We ran r²SCAN+U on orthorhombic Cr<sub>2</sub>CaO<sub>4</sub> (No. 59) and found that its gain of a spin spiral over the lowest collinear order is 0.0 meV per magnetic atom, its twist of the spin spiral is 0 ° per nm, its angle from collinear of the spiral's nearest spins that turn is 0.00 ° and its share of a twist's cost that competing couplings take away is 15 %. We ran r²SCAN on tetragonal OsPb<sub>2</sub>O<sub>4</sub> (No. 135) and found that its volume is 16.8 Å³/atom. We ran the learned potential PET-MAD, at its own relaxed structure and not DFT's on tetragonal Sc<sub>2</sub>SbTe<sub>3</sub> (No. 129) and found that its volume in a learned potential, at its own relaxed structure is 25.91 Å³ per atom, its formation energy in a learned potential, at its own relaxed structures is -1.003 eV per atom and its energy above rivals in a learned potential, at its own relaxed structures is 214 meV per atom. We ran r²SCAN+rVV10 on orthorhombic SnZr<sub>2</sub>O<sub>6</sub> (No. 60) and found that its density is 6.07 g/cm³, its energy above competing phases is 46 meV/atom and its cohesive energy is 6.75 eV/atom.